Calculations on the reaction Mg-O + HF → Mg-F + H-O of one molecule with one Mg-O bond in vitreous MgAl2O4 (a single representative Mg–O bond, 2.09 Å, whose attacked Mg has 4 O nearest neighbours and whose leaving O has 2 Al and 2 Mg at angles of 84°, 102° and 129° to it, after the reaction step) with r2SCAN+rVV10 (remark: a learned potential made the glass; other bonds change too; the molecule falls apart with no barrier) yield a partial charge of the attacked magnesium from Bader analysis of 1.70 e, a net atomic charge of the leaving O from Bader analysis of -1.53 e, an AIM charge on the fluorine atom from the reactant molecule of -0.90 e and a QTAIM charge of the transferred H atom of 0.62 e.